formula, space group, functional, result
Na2Er2O(BO3)2, P21/c, r²SCAN, Na root mean square displacement (1D RMSD) at 0 K 0.066 angstrom; Er root mean square displacement (1D RMSD) at 0 K 0.030 angstrom; B root mean square displacement (1D RMSD) at 0 K 0.052 angstrom; O root mean square displacement (1D RMSD) at 0 K 0.058 angstrom
Sm2Mo2O7, I41/a, r2SCAN+U, Sm root mean square displacement (1D RMSD) at 0 K 0.035 angstrom; Mo root mean square displacement (1D RMSD) at 0 K 0.031 angstrom; O root mean square displacement (1D RMSD) at 0 K 0.055 angstrom
La3ScO6, R-3, r²SCAN, La root mean square displacement (1D RMSD) at 0 K 0.033 angstrom; Sc root mean square displacement (1D RMSD) at 0 K 0.042 angstrom; O root mean square displacement (1D RMSD) at 0 K 0.059 angstrom
Sr7Ru4O19, C2/m, r²SCAN, Sr root mean square displacement (1D RMSD) at 0 K 0.042 angstrom; Ru root mean square displacement (1D RMSD) at 0 K 0.031 angstrom; O root mean square displacement (1D RMSD) at 0 K 0.062 angstrom
In6ReO12, R-3, r²SCAN, In root mean square displacement (1D RMSD) at 0 K 0.035 angstrom; Re root mean square displacement (1D RMSD) at 0 K 0.026 angstrom; O root mean square displacement (1D RMSD) at 0 K 0.058 angstrom
ZnCoSnO4, Imma, r2SCAN+U, Zn root mean square displacement (1D RMSD) at 0 K 0.041 angstrom; Co root mean square displacement (1D RMSD) at 0 K 0.040 angstrom; Sn root mean square displacement (1D RMSD) at 0 K 0.030 angstrom; O root mean square displacement (1D RMSD) at 0 K 0.052 angstrom
La2NTeF, I-4m2, r²SCAN, La root mean square displacement (1D RMSD) at 0 K 0.035 angstrom; N root mean square displacement (1D RMSD) at 0 K 0.059 angstrom; Te root mean square displacement (1D RMSD) at 0 K 0.042 angstrom; F root mean square displacement (1D RMSD) at 0 K 0.057 angstrom
Cs4Co3F10, P-1, r2SCAN+U, Cs root mean square displacement (1D RMSD) at 0 K 0.047 angstrom; Co root mean square displacement (1D RMSD) at 0 K 0.044 angstrom; F root mean square displacement (1D RMSD) at 0 K 0.071 angstrom
Ba2Mg3H10, C2/m, r²SCAN, Ba root mean square displacement (1D RMSD) at 0 K 0.040 angstrom; Mg root mean square displacement (1D RMSD) at 0 K 0.059 angstrom; H root mean square displacement (1D RMSD) at 0 K 0.146 angstrom
SrGaSbO, P63mc, r²SCAN, Sr root mean square displacement (1D RMSD) at 0 K 0.043 angstrom; Ga root mean square displacement (1D RMSD) at 0 K 0.043 angstrom; Sb root mean square displacement (1D RMSD) at 0 K 0.038 angstrom; O root mean square displacement (1D RMSD) at 0 K 0.061 angstrom
Ba3(PSe4)(PO4), P-1, r²SCAN, Ba root mean square displacement (1D RMSD) at 0 K 0.043 angstrom; P root mean square displacement (1D RMSD) at 0 K 0.046 angstrom; O root mean square displacement (1D RMSD) at 0 K 0.064 angstrom; Se root mean square displacement (1D RMSD) at 0 K 0.051 angstrom
CuZrTiO5, P212121, r²SCAN, Cu root mean square displacement (1D RMSD) at 0 K 0.042 angstrom; Zr root mean square displacement (1D RMSD) at 0 K 0.035 angstrom; Ti root mean square displacement (1D RMSD) at 0 K 0.038 angstrom; O root mean square displacement (1D RMSD) at 0 K 0.056 angstrom
K6MnS4, P63mc, r2SCAN+rVV10, K root mean square displacement (1D RMSD) at 0 K 0.065 angstrom; Mn root mean square displacement (1D RMSD) at 0 K 0.050 angstrom; S root mean square displacement (1D RMSD) at 0 K 0.060 angstrom
Sc2TiO5, Cmc21, r²SCAN, Sc root mean square displacement (1D RMSD) at 0 K 0.040 angstrom; Ti root mean square displacement (1D RMSD) at 0 K 0.039 angstrom; O root mean square displacement (1D RMSD) at 0 K 0.056 angstrom
A15 Mo3Sn, -, r²SCAN, Mo root mean square displacement (1D RMSD) at 0 K 0.032 angstrom; Sn root mean square displacement (1D RMSD) at 0 K 0.031 angstrom
La3YO6, R-3, r²SCAN, La root mean square displacement (1D RMSD) at 0 K 0.032 angstrom; Y root mean square displacement (1D RMSD) at 0 K 0.035 angstrom; O root mean square displacement (1D RMSD) at 0 K 0.060 angstrom
Tl6SCl4, P4/mnc, r2SCAN+rVV10, Tl root mean square displacement (1D RMSD) at 0 K 0.047 angstrom; S root mean square displacement (1D RMSD) at 0 K 0.058 angstrom; Cl root mean square displacement (1D RMSD) at 0 K 0.070 angstrom
K2AgCaBr5, Cmc21, r2SCAN+rVV10, K root mean square displacement (1D RMSD) at 0 K 0.070 angstrom; Ag root mean square displacement (1D RMSD) at 0 K 0.068 angstrom; Ca root mean square displacement (1D RMSD) at 0 K 0.057 angstrom; Br root mean square displacement (1D RMSD) at 0 K 0.054 angstrom
LaRu3B2, P6/mmm, r²SCAN, La root mean square displacement (1D RMSD) at 0 K 0.041 angstrom; Ru root mean square displacement (1D RMSD) at 0 K 0.034 angstrom; B root mean square displacement (1D RMSD) at 0 K 0.061 angstrom
NaBa3TaO6, R-3c, r²SCAN, Na root mean square displacement (1D RMSD) at 0 K 0.063 angstrom; Ba root mean square displacement (1D RMSD) at 0 K 0.036 angstrom; Ta root mean square displacement (1D RMSD) at 0 K 0.028 angstrom; O root mean square displacement (1D RMSD) at 0 K 0.061 angstrom
AgCuHgGeS4, I-4, r²SCAN, Ag root mean square displacement (1D RMSD) at 0 K 0.055 angstrom; Cu root mean square displacement (1D RMSD) at 0 K 0.055 angstrom; Hg root mean square displacement (1D RMSD) at 0 K 0.046 angstrom; Ge root mean square displacement (1D RMSD) at 0 K 0.041 angstrom; S root mean square displacement (1D RMSD) at 0 K 0.052 angstrom
Sr5CaO6, C2/m, r²SCAN, Sr root mean square displacement (1D RMSD) at 0 K 0.038 angstrom; Ca root mean square displacement (1D RMSD) at 0 K 0.048 angstrom; O root mean square displacement (1D RMSD) at 0 K 0.061 angstrom
BaCaSn, P4/nmm, r²SCAN, Ba root mean square displacement (1D RMSD) at 0 K 0.047 angstrom; Ca root mean square displacement (1D RMSD) at 0 K 0.055 angstrom; Sn root mean square displacement (1D RMSD) at 0 K 0.043 angstrom
ZnCoTi(PO4)3, R3c, r2SCAN+U, Zn root mean square displacement (1D RMSD) at 0 K 0.050 angstrom; Co root mean square displacement (1D RMSD) at 0 K 0.040 angstrom; Ti root mean square displacement (1D RMSD) at 0 K 0.039 angstrom; P root mean square displacement (1D RMSD) at 0 K 0.040 angstrom; O root mean square displacement (1D RMSD) at 0 K 0.060 angstrom